compound, space group, case, method, remark, result
"(La, Al) co-substituted perovskite SrTiO3 (1 La on Sr sites and 1 Al on Ti sites per 4 formula units)", -, "lowest arrangement found, (001) film clamped to the lattice of SrRuO3, space group P1, pseudocubic axes a ≤ b", GGA-PBEsol, not checked against measurements; for one orientation of the dopants; omits the quantum motion that keeps real SrTiO3 non-polar; includes local shifts around the defects, average Ti polar off-centering along a 0.042 Å; polar displacement parallel to b averaged over titanium sites 0.001 Å; mean Ti polar displacement along the c axis 0.006 Å
cyclo[C(CH2CH3)CH2CH2CH2CHCH]* → cyclo[C(CH2CH3)CH2CH2CHCHCH]* + H* on Ru(10-11), -, -, rev-vdW-DF2, not checked against measurements, "reaction energy E_rxn, non-interacting separate adsorbates -0.56 eV"
CsHgBr3, Pm-3m, r2SCAN structure, HSE06 + Boltzmann transport with a constant mean free path, "not checked against measurements; without dispersion, so weakly bound layers or chains may lie too far apart; its Fermi surface is small, so slight doping could change this greatly", "relative resistivity change in a transverse magnetic field (orbital effect, averaged over three axes, B times mean free path of 100 T nm) 4.3 %; relative resistivity change in a transverse magnetic field (orbital effect, averaged over three axes, B times mean free path of 1000 T nm) 100 %; relative resistivity change from orbital motion in a longitudinal magnetic field, averaged over three axes at Bℓ = 100 T nm 0.19 %; relative resistivity change from orbital motion in a longitudinal magnetic field, averaged over three axes at Bℓ = 1000 T nm 0.70 %"
"β-Si3N4(0001) with 6.0 F and 6.0 NH per nm², after replacing 1.3 N per nm² by 3 F each", -, 1.50 nm² cell, r2SCAN+rVV10, "a rebuilt layer, which a real surface needn't reach", "modification-induced vacuum level shift, measured against the potential deep inside the slab 0.42 eV"
isolated system of two neutral magnesium atoms, -, "b = 0 trajectory on the lowest electronic state found, as a function of relative translational energy", scalar-relativistic Hartree-Fock, not checked against measurements, distance of closest approach at 1000 eV 0.3464 Å; distance of closest approach at 3000 eV 0.2119 Å
gas-phase reaction Ca(NEt2)2 → CaH(NEt2) + EtN=CHMe, -, -, PBE0-D3(BJ), -, "imaginary frequency of the transition state (absolute value) 243 cm^-1; C···H separation in the TS structure for the bond undergoing scission 2.241 Å; Ca···N separation in the TS structure for the bond undergoing scission 2.417 Å; d_TS(Ca-H), forming bond 2.110 Å"
non-crystalline In-Zn oxide of metal composition In:Zn = 2:1, -, "In atom (bonded to 5 O; 3.54 Å from the defect) at interstitial H (charge -1; as a hydroxyl; nearest metals Zn at 2.6 Å, In at 2.7 Å, In at 2.8 Å, Zn at 2.9 Å and In at 3.1 Å)", r²SCAN, "not checked against measurements; a learned potential made the glass; it may ionize in a larger cell; metals trap two of the electrons, and in HSE06 such forms are almost never as stable as charge +1; without the cell's charged background, about 0.2 eV higher per unit of positive charge; with the core hole its sign may differ", "initial-state In 1s core-level binding energy shift relative to the In average in the defect-free film -0.14 eV; initial-state contribution to the In 1s binding energy shift, referenced to the same atom with no defect present -0.17 eV"
polar orthorhombic (Pca21) ZrO2 with La on 6.25% of the cation sites and compensating vacancies on 1.56% of the O sites, -, "(001) film at -1% biaxial strain, one quasi-random Zr30La2O63 cell, single domain, axis 1 the long one and 3 along the polarization as counted from fluorite", r2SCAN+rVV10, not checked against measurements, piezoelectric stress coefficient e33 -1.39 C/m2; piezoelectric stress coefficient e31 -1.21 C/m2; piezoelectric stress coefficient e32 -1.95 C/m2; piezoelectric stress coefficient e15 -0.17 C/m2; piezoelectric stress coefficient e24 0.75 C/m2
gas-phase ion-pair formation e⁻ + Nb(OEt)2 → Nb(OEt)⁺ + OEt⁻ + e⁻, -, -, PBE0-D3(BJ)//ωB97X-D3(BJ), not checked against measurements, reaction threshold energy from thermochemistry at 0 K 9.56 eV
rupture of the Si–N linkage upon OH⁻ attack on Si(NH2)2(OH)–NHSiH3 (a molecular model of silicon nitride) in aqueous media, -, "associative attack at 1 molar etchant, with 3 more water molecules included explicitly", r2SCAN-D4/SMD//B3LYP-D4, this method missed its lab check; the change with temperature is unreliable; ωB97M-V's Si-N barriers are far below those from measured etch rates, log10 of the Eyring rate constant per bond (s⁻¹) at 80 °C and 1 M etchant 3.7
gas-phase reaction W(OMe)6 → W(OMe)5 + OMe, -, -, a collision-limit estimate on r2SCAN-D4//PBE0-D3(BJ), not checked against measurements, common logarithm of an upper bound on the high-pressure-limit rate constant in s⁻¹ at 200 °C -16.7; common logarithm of an upper bound on the high-pressure-limit rate constant in s⁻¹ at 300 °C -10.3; common logarithm of an upper bound on the high-pressure-limit rate constant in s⁻¹ at 400 °C -5.8
CCHCHCHC(C)CC* → CCHCHCHCC* + C2* on Mo(321), -, -, rev-vdW-DF2, this method missed its lab check, energy barrier for the surface reaction from the adsorbed initial state 0.34 eV
CH3NC(CH3)(O)O* → CH3C(O)O* + CH3N* on Cu(111), -, -, harmonic transition-state theory on RPBE//rev-vdW-DF2, -, "200 °C forward rate constant, log10(k/s⁻¹) 11.0; 300 °C forward rate constant, log10(k/s⁻¹) 11.5; 400 °C forward rate constant, log10(k/s⁻¹) 11.8; log10 of the site-normalized backward rate constant in s⁻¹ at unit coverages, 300 °C -6.2"
one Sb atom on free-standing pristine monolayer GaS, -, at the transition state for passing through, r2SCAN+rVV10, -, "atom–sheet distance, measured from the sheet's mid-plane 0.15 Å; Bader partial charge of antimony 0.15 e; Hirshfeld spin moment of Sb 0.27 μ_B; net magnetic moment (spin) 1 μ_B; nearest-neighbor Sb–S distance 2.57 Å; nearest-neighbor Sb–Ga distance 2.61 Å"
amorphous InGaZnO4 of low density (5.53 g/cm³), -, "Zn atom (bonded to 3 O at 1.79 to 1.93 Å), defect-free, quenched sample 3", r²SCAN, such values missed their lab check; a learned potential made the glass, QCC C_Q for Zn-67 51.6 MHz; asymmetry parameter of the nuclear quadrupole interaction 0.76
"single oxygen vacancy flanked by 2 N that substitute for 2 O, near the interface of amorphous HfO2 on amorphous In3GaZn2O8", -, "z = 0.1 Å into amorphous HfO2, with z = 0 at interface 1", HSE06, one site in one model; the defect moves or rebonds away from this site, net spin magnetic moment in charge state 0 0.00 μ_B
"AlN(10-10), outermost Al atoms each bonded to one NH2, outermost N atoms each bonded to one H", -, "reaction N-H* + N-AlMeCl* → (N)2AlCl* + CH4 (later ligand exchange; following N-H* + AlMe2Cl → N-AlMeCl* + CH4; the grafted Al is bonded to one N and one NH2 of the surface), in-plane supercell area 0.93 nm²", r2SCAN+rVV10, this method missed its lab check on barriers; may be largely strain, activation barrier 1.63 eV; ΔE‡_rev (adsorbed products) 1.16 eV
cobalt disilicide, "Fm-3m, #225", "unsupported nanowire of diameter 0.62 nm with its axis along [110], made, 9 atoms per unit cell, composition Co3Si6", r²SCAN, "magnetic here, unlike the bulk, perhaps spuriously", mean relative bond-length change Δd/d_0 on relaxing the ideal bulk-truncated structure -1.4 %; largest center-to-center distance between atoms across the nanowire 4.8 Å
[TeO2(OH)(H2O)]− in water, -, "see-saw coordination, S = 0 state", ωB97M-V/SMD//B3LYP-D4 with 12 explicit outer waters, -, average total IAO charge on the outer-sphere water molecules -0.46 e
aluminum, "Fm-3m, #225", "free-standing (110) slab, 0.42 nm thick,, 3 monolayers, 300 K, transport along [001]", RPBE on rescaled r2SCAN geometries, not checked against measurements, ballistic conductance per unit width at E − E_F = -0.2 eV 6.54 G₀/nm; ballistic conductance per unit width at E − E_F = -0.1 eV 6.61 G₀/nm; ballistic conductance per unit width at E − E_F = +0.1 eV 6.59 G₀/nm; ballistic conductance per unit width at E − E_F = +0.2 eV 6.77 G₀/nm
TiO2 (rutile), -, "(110) film clamped to the lattice of IrO2, space group Cmm2", r2SCAN+rVV10, not checked against measurements, mean titanium–ligand distance 1.931 Å; shortest Ti bond length 1.858 Å; effective co-ordination number of titanium 5.1; maximum titanium offset with respect to its site in the ideal structure 0.22 Å; maximum oxygen offset with respect to its site in the ideal structure 0.02 Å
bare α-Al2O3(0001), -, "band of the Si-O stretch of O bonded to three Al and Si (mixed with the skeletal bend at Al bonded to six O; symmetric Al-O stretch of O bonded to three Al and Si; one mode per cell) at the reacting site after the step SiMe3(NMe2) → SiMe3* + NMe2*, 1.4 nm² cell", r2SCAN+rVV10, the product may have lower forms, average interatomic distance in the bonds that stretch 1.769 Å; longitudinal interatomic force constant (Cartesian IFC) of the bond 9.1 eV/Å²
the second intermediate in the aqueous cleavage of the Ta-O bond of TaO(OH)2-OTaO(OH)2 (a cluster model of Ta2O5) by HF with H3O⁺, -, "3 further explicit waters, etchant at 1 mol/L, its parts already together, a path on which the metal first binds the new group; at this point: with the bond whole and a new group other than water on the metal", B3LYP-D4/C-PCM, -, Ta–O(leaving group) distance 2.137 Å; length of the new Ta-F bond 1.955 Å; angle between the newly bound group and the leaving group at the reaction center 83 deg
self-trapped-hole peroxide state (q = +2) in amorphous Ga2O3, -, "residing within a few Å of oxygen at the upper edge of the valence band, initially bound to gallium at 1.84, 1.92 and 2.11 Å, E_F at the bottom of the conduction band, relative to the film without defects", HISS, "a learned potential made the glass; not checked against measurements, and a related check on crystals missed; one site in one model", energy required to form the defect in charge state +2 5.61 eV
IrAl, Pm-3m, "randomly placed interstitial H atoms, 11.8 per 100 lattice sites, atoms at rest, averaged over directions", r2SCAN + Kubo-Greenwood on PBEsol geometries, "not checked against measurements; over 15% unsure, as the sampled cells differ; spin-orbit coupling, which is left out, would probably raise it; a cell changed shape, which a film might not allow; not fully relaxed", electrical resistivity in the T → 0 limit 48.0 μΩ-cm; concentration-normalised residual resistivity of the defects 4.1 μΩ cm per % of sites
non-crystalline In–Ga–Zn oxide with [In]:[Ga]:[Zn] = 1:2:1, -, "In atom (with a share of the trapped electrons; neighbours O at 2.09, 2.15, 2.32 and 2.36 Å; nearest metal Ga at 2.67 Å; 1.62 Å from the defect) at an O vacancy (charge 0; the missing O was bonded to 1 In, 2 Ga and 1 Zn; nearest metals Ga at 1.6 Å, In at 1.6 Å, Zn at 1.9 Å, Ga at 3.2 Å and Ga at 3.2 Å)", HSE06 on r2SCAN geometries, "such values missed their lab check, which had only other elements; a learned potential made the glass; includes a lasting rearrangement of the glass; the sign means little, as η is near 1", ¹¹⁵In C_Q 256 MHz; asymmetry parameter of the nuclear quadrupole interaction 0.91
"Ca and V co-doped wurtzite AlN (16.7% and 8.33% of cation sites, respectively)", -, "σ = 0, Al36Ca8V4N48 SQS (one configuration), homogeneous P reversal, wurtzite → h-BN-like → inverted wurtzite", r2SCAN+rVV10, -, average displacement of the anions with respect to the cations 1.184 Å; effective charge of an anion over its travel -3.05 e
β2(2×4) GaAs (001) slab with an otherwise bare surface, -, "reaction H2(g) + CH3* → H* + CH4(g) (exchange with a surface group; the molecule's H atom bonds to the surface group's C atom, and the rest of the molecule stays on the surface) at a surface Ga atom at the trench's edge, H* on an As next to the site, 2.55 nm² cell", ωB97M-V//r2SCAN+rVV10, not checked against measurements, "E_a (relative to the adsorbed state) 2.52 eV; transition-state energy relative to the separated reactants 2.40 eV; ΔE‡_rev (adsorbed products) 2.94 eV; overall reaction barrier, maximum energy rise from any state to a subsequent state, including product desorption 2.52 eV"
surface reaction CH3CH(ads) → CH2CH(ads) + H(ads) on C49-TiSi2(021) with Si termination (lattice parameters a < c < b), -, -, optB88-vdW//rev-vdW-DF2, not checked against measurements, "reaction energy E_rxn, non-interacting separate adsorbates -0.13 eV"
gas-phase reaction Ge(OMe)4 + H2O → Ge(OH)(OMe)3 + MeOH, -, -, transition-state theory on r2SCAN-D4//PBE0-D3(BJ), not checked against measurements; the barrier from the reactants' complex may be much higher, log10 of the rate per molecule in s⁻¹ at a co-reactant partial pressure of 100 Pa and 200 °C -2.4; log10 of the rate per molecule in s⁻¹ at a co-reactant partial pressure of 100 Pa and 300 °C -1.6; log10 of the rate per molecule in s⁻¹ at a co-reactant partial pressure of 100 Pa and 400 °C -1.0
wurtzite ZnO, -, "(0001) film at +3% biaxial strain, single domain", GGA-PBEsol, "not checked against measurements; may be wrong, to judge by measurements", "piezoelectric charge constant d33,f of a clamped film, perpendicular to the film plane 10.74 pm/V"
dissociation of adsorbed CH3CNHCH3 into adsorbed CH3CNHCH2 and H on Ir(111), -, -, optB88-vdW//rev-vdW-DF2, the same calculation in rev-vdW-DF2 missed its lab check, energy barrier for the surface reaction from the adsorbed initial state 0.98 eV